DFT results

| crystal | space group | functional | result |
|---|---|---|---|
| Y2ScRhGa3Sn2 | Amm2, no. 38 | r2SCAN | Sn 5p PDOS at E_F (states/eV/Sn atom) 0.14 |
| C16H12F16I2N2 | P-1, no. 2 | r²SCAN+rVV10 | EFG V_zz (N) -7.38 ×10²¹ V/m²; η of the EFG at N 0.05; modulus of the nitrogen nuclear quadrupole coupling e²Qq/h 3.65 MHz; highest-frequency N NQR line 2.78 MHz; EFG V_zz (I) 126 ×10²¹ V/m²; η of the EFG at I 0.02 |
| Sr2Ag17 | R-3m, no. 166 | r2SCAN | T_lum (film thickness 10 nm) 50 %; spectral width of the indefinite-permittivity range 0.00 eV; mean interband ε″ (800–2500 nm) 39 |
| ZnTa2N4 | Fd-3m | r2SCAN | number of electrons in occupied 3d states per Zn atom 10; centre of gravity of the occupied Zn 3d states with respect to the top of the valence band -5.62 eV; number of electrons in occupied 5d states per Ta atom 2.6; centre of gravity of the occupied Ta 5d states with respect to the top of the valence band -3.94 eV; number of electrons in occupied 2p states per N atom 4.3; centre of gravity of the occupied N 2p states with respect to the top of the valence band -3.05 eV |
| MnCoAl2 | I4/mmm | r2SCAN | Fermi-level density of states 0.40 per eV per atom |
| RbCeCuSe3 | Cmcm | r²SCAN+rVV10 | average Bader volume of Rb 27.5 Å3; average Bader volume of Ce 19.1 Å3; average Bader volume of Cu 14.8 Å3; average Bader volume of Se 34.6 Å3 |
| K2BaNpTe4 | P2/m, no. 10 | r²SCAN+rVV10 shifted to the HSE06 gap | calculated absorption onset energy minus bandgap 0.40 eV; photon energy hν at the 10 per micron onset of direct absorption 1.70 eV; 589 nm absorption coefficient due to k-conserving transitions 13 per μm; ideal solar cell efficiency for a 0.5 μm thick absorber with direct absorption only 21.3 % |
| Ra4LuIr3O12 | R-3m, no. 166 | r2SCAN | average Bader volume of Ra 25.3 Å3; average Bader volume of Lu 11.4 Å3; average Bader volume of Ir 11.5 Å3; average Bader volume of O 12.7 Å3 |